Simulation summary

otherwise H-covered 4H-SiC(0001) with bilayer steps, reaction SiH2Cl* + H* → SiH2* + HCl(g) (elimination from an adsorbed fragment; the group's Cl leaves with the other site's H) at an atom of a step's edge and the lower terrace's nearest (C-SiH2Cl and Si-H), 2.62 nm² cell by r2SCAN+rVV10 (remark: the reference surface relaxed to a lower form) → R(Cl-H) in the transition-state geometry, new bond 1.71 angstrom, TS bond length of the Si–Cl bond that is cleaved 2.84 angstrom, TS bond length of the Si–H bond that is cleaved 1.92 angstrom, lower bound on the size of the imaginary frequency along the reaction coordinate at the TS 877 cm^-1